DFT results

a tunnelling model on r2SCAN (unrelaxed) run on gallium impurity occupying silicon site 1 in plane 3, surrounded by 4 Si, at an amorphous Co₀.₅₀Si₀.₅₀ contact on silicon (sample 3) finished: log₁₀(ρ_c in Ω·cm²) = -9.37